DFT (PBEsol) run on rhombohedral Sb in R-3m, (0001) surface, 7.4 Å film finished: E_surf = 0.3 J m-2
MACE-MPA-0+D3(BJ) (machine-learned potential) run on Mg2Cd6Se4TeS3 in #8 finished: incompressibility = 47 GPa
DFT-LDA run on LiC in #71, (1 0 0)-oriented surface, 9.1 Å thick layer finished: ionisation energy = 6.2 eV
DFT (PBE) run on CuAu-ordered GaAlN2 in #115, P substituting for N, substituted fraction x = 1/16 finished: substitutional energy = 2.7 eV
PET-OMat-S (machine-learned potential) run on PbSiC2 in #115, In substituting for Pb, substituted fraction x = 1/8 finished: substitutional energy = -0.9 eV
PET-OMat-S (machine-learned potential) run on HfTiAg in I4mm, (100) surface, 4.6 Å film finished: E_surf = 1.7 J m-2
DFT (PBEsol) run on WMo, (001)-oriented film, approx. thickness: 13 Å, orientation: {110} (parent cubic basis), substitution: Re for outermost Mo (remark: doubtful: the average over energy may be far from the value at the Fermi level itself, and can even change the other way) finished: N(E) within ~0.2 eV of E_F = 0.712 states/eV per atom
DFT-LDA run on TaMo2SnS8 in #187 finished: N(E) within ~0.4 eV of E_F = 0.235 states/eV per atom